Simulation summary

WMoSe4 (space group Pmmn), sheet, 2 layers; optB88-vdW; E_vac − E_CBM 4.02 eV
rhombohedral Sb (space group R-3m), (11-20) surface, 6.6 Å film; PBEsol+D3(BJ); E_vac − E_CBM 4.29 eV
InS (space group C2/m), sheet, 2 layers; PBEsol+D3(BJ); E_vac − E_CBM 3.98 eV
lonsdaleite (C), (101̄0) slab, H-passivated thin film, t = 8.7 Å; revPBE; E_vac − E_CBM 0.86 eV
SnNaS₂ (space group R3̄m, rhombohedral), (112̄0) slab, 7.7 Å thick film; PBE; E_vac − E_CBM 3.69 eV
BiSbSeTe2 (space group R3m), sheet, 3 layers; PBE+D3 (remark: doubtful); E_vac − E_CBM 4.68 eV
4H-SiC, (101̄0) slab, H-passivated thin film, t = 5.3 Å; PBEsol; E_vac − E_CBM 2.05 eV
ZnTe (space group F4̄3m, cubic), (110) slab, 8.6 Å thick film; LDA+U; E_vac − E_CBM 3.59 eV; vs observed: ZnTe (F-43m): electron affinity = 3.5 eV (300 K)
SnGeSe₂ (space group Pmc2₁, orthorhombic), free-standing 2D crystal, 2-layer; rVV10 (remark: doubtful); E_vac − E_CBM 4.16 eV
Sn2CGe (space group P3m1), (11-20) surface, 3.9 Å film; PBEsol; E_vac − E_CBM 4.11 eV
Li₂HCl (space group R3̄m, rhombohedral), (112̄0) slab, 15.0 Å thick film; HSE06@PBE; E_vac − E_CBM 1.51 eV
AlGa₂PAs₂ (space group P3m1, trigonal), (112̄0) slab, 4.0 Å thick film; PBE; E_vac − E_CBM 3.65 eV